First-principles data

formula  case  functional  remark  log10(k_∞/cm³ molecule⁻¹ s⁻¹) at 100 °C  log10(k_∞/cm³ molecule⁻¹ s⁻¹) at 200 °C  log10(k_∞/cm³ molecule⁻¹ s⁻¹) at 300 °C  log10(k_∞/cm³ molecule⁻¹ s⁻¹) at 400 °C
gas-phase proton-transfer reaction Si(CH3)(OH)3 + H2O → Si(OH)4 + CH4  -  transition-state theory with Eckart tunneling on r2SCAN-D4//ωB97X-D3(BJ)  the same calculation in ωB97M-V missed its lab check on rates  -34.4  -30.4  -27.7  -25.8
oxidative addition Rh(CH2CHCH2)(CO)2(g) + SiH4(g) → RhH(CH2CHCH2)(SiH3)(CO)2(g)  -  transition-state theory with Eckart tunneling on r2SCAN-D4//ωB97X-D3(BJ)  the same calculation in ωB97M-V missed its lab check on rates; a lower saddle may exist; part of the path wasn't followed, so the barrier may be higher; may be far slower at low pressure  -14.0  -13.9  -13.8  -13.7
gas-phase proton-transfer reaction GeCl3I + HI → GeCl2I2 + HCl  -  transition-state theory with Eckart tunneling on ωB97M-V//ωB97X-D3(BJ)  this method missed its lab check on rates  -33.5  -29.2  -26.4  -24.4
gas-phase protolysis Pt(MeCp)(CH3)3 + CH3SH → Pt(CH3S)(MeCp)(CH3)2 + CH4  -  transition-state theory with Eckart tunneling on r2SCAN-D4//ωB97X-D3(BJ)  the same calculation in ωB97M-V missed its lab check on rates  -29.1  -26.2  -24.2  -22.7
gas-phase ligand-exchange reaction GaH(CH3)2 + AlH3 → GaH2(CH3) + AlH2(CH3)  -  transition-state theory with Eckart tunneling on PW6B95-D3(BJ)//ωB97X-D3(BJ)  not checked against measurements; in ωB97M-V at 300 °C it's limited by collisions, so only an upper bound; overstated, as the saddle lies below the reactants  -9.3  -9.3  -9.3  -9.4
the gas-phase protolysis BBr3 + CH3SH → BBr2SCH3 + HBr  -  transition-state theory with Eckart tunneling on PBE0-D3(BJ)//ωB97X-D3(BJ)  the same calculation in ωB97M-V missed its lab check on rates  -17.8  -17.1  -16.6  -16.1
gas-phase ligand-exchange reaction MoOF4 + SiH2I2 → MoOF3I + SiH2FI  -  transition-state theory with Eckart tunneling on r2SCAN-D4//ωB97X-D3(BJ)  not checked against measurements; part of the path wasn't followed, so the barrier may be higher  -22.2  -20.7  -19.6  -18.9
gas-phase proton-transfer reaction RuF5 + HCl → RuClF4 + HF  -  transition-state theory with Eckart tunneling on PBE0-D3(BJ)//ωB97X-D3(BJ)  the same calculation in ωB97M-V missed its lab check on rates; in ωB97M-V at 300 °C it's limited by collisions, so only an upper bound; overstated, as the saddle lies below the reactants  -9.4  -9.4  -9.4  -9.5
addition WO2Cl2(g) + HCOOH(g) → WO(HCOO)(OH)Cl2(g)  -  transition-state theory with Eckart tunneling on ωB97M-V//ωB97X-D3(BJ)  not checked against measurements; part of the path wasn't followed, so the barrier may be higher; overstated, as the saddle lies below the reactants; may be far slower at low pressure  -11.4  -12.2  -12.7  -13.1
ligand-exchange reaction Mo(C3H5)(C5H5)(CO)2 + TiCl4 → MoCl(C5H5)(CO)2 + Ti(CH2CHCH2)Cl3 in the gas phase  -  transition-state theory with Eckart tunneling on ωB97M-V//ωB97X-D3(BJ)  not checked against measurements  -34.0  -30.1  -27.5  -25.7
gas-phase proton-transfer reaction WO(OH)2Cl2 + H2O → WO(OH)3Cl + HCl  -  transition-state theory with Eckart tunneling on PW6B95-D3(BJ)//ωB97X-D3(BJ)  the same calculation in ωB97M-V missed its lab check on rates  -15.3  -15.0  -14.7  -14.5
gas-phase reaction Ru(C2H5)Cp(CO)2 + Si(CH3)(OSiH3)3 → Ru(C2H5)(CH3)(CO)2 + Si(OSiH3)3(cyclo[CHCHCHCHCH])  second reactant: a molecular model of a methyl; surface modeled: a low-k organosilicate  transition-state theory with Eckart tunneling on r2SCAN-D4//ωB97X-D3(BJ)  not checked against measurements; another of the model's groups binds in the highest saddle, which may lie too low; part of the path wasn't followed, so the barrier may be higher  -53.8  -46.1  -41.0  -37.4